Simulation summary

r2SCAN run on ordered V3Ga0.5Al0.5 (Pm-3, No. 200) finished: DOS at EF = 0.91 per eV per atom
r2SCAN run on RhBaGe2 (Cmcm, No. 63) finished: DOS at EF = 0.51 per eV per atom
r2SCAN run on GaAu3Mn (Cmcm, No. 63) finished: DOS at EF = 0.23 per eV per atom
r2SCAN run on AgY2La (P4mm, No. 99) finished: DOS at EF = 0.90 per eV per atom
r2SCAN run on Sn2Au6Sr3Si (P-3m1, No. 164) finished: DOS at EF = 0.35 per eV per atom
r2SCAN run on MnPd2Si (Cmcm, No. 63) finished: DOS at EF = 0.27 per eV per atom
r²SCAN+rVV10 run on Cs2PtAs (Amm2) finished: DOS at EF = 0.31 per eV per atom
r²SCAN+U run on V4LaSr3O12 (I4/m, No. 87) finished: DOS at EF = 0.078 per eV per atom
r²SCAN+rVV10 run on Bi4Eu3Li4 (Immm, No. 71) finished: DOS at EF = 0.34 per eV per atom
r2SCAN run on Pt3Ca2Ge5 (Cmc21, No. 36) finished: DOS at EF = 0.28 per eV per atom
r2SCAN run on SnGaY (I41md, No. 109) finished: DOS at EF = 0.41 per eV per atom
r2SCAN run on SnRh6Nb5 (Cmmm, No. 65) finished: DOS at EF = 0.78 per eV per atom
r2SCAN run on ScCaGe2 (Amm2, No. 38) finished: DOS at EF = 0.57 per eV per atom
r²SCAN+rVV10 run on La6Bi2Te3S (C2/m) finished: DOS at EF = 0.33 per eV per atom
r2SCAN run on Ir2CaSi2 (I4/mmm, No. 139) finished: DOS at EF = 0.25 per eV per atom
r2SCAN run on GaRhRuSc (Pmmm, No. 47) finished: DOS at EF = 0.40 per eV per atom